DFT results

When free-standing HfO₂(111) (rhombohedral R3 parent phase, thickness of 4 cation layers) (orientation given for a 5.1 × 5.1 × 5.1 Å bulk cell, uncapped, face labels follow the film's initial, as-cut polarization) is calculated with HSE06 on r2SCAN+rVV10 geometries (remark: not checked against measurements), the energy of the crystal that it was cut from relative to the bulk monoclinic (P21/c) phase is 210.9 meV per cation.

We ran HSE06 on r2SCAN+rVV10 geometries on a vacuum-separated ZrO₂ (001) slab containing 6 cation planes and constructed from the non-centrosymmetric orthorhombic structure (space group Pca2_1) (polar axis along c, uptake of 2 HF per face per 27 Å² cell, face polarity as cut) (remark: not checked against measurements) and found that its energy of the crystal that it was cut from relative to the bulk monoclinic (P21/c) phase is 62.7 meV per cation.

When a substrate-free Hf₀.₅Zr₀.₅O₂ film 6 cation layers thick, cut parallel to the (110) plane of the tetragonal P42/nmc crystal (indexed on a 3.6 × 3.6 × 5.2 Å cell, Hf and Zr in alternate planes, 1×2 cell, bare, held to its symmetry) is calculated with LDA on r2SCAN+rVV10 geometries (remark: not checked against measurements), the energy of the crystal that it was cut from relative to the bulk monoclinic (P21/c) phase is 84.7 meV per cation.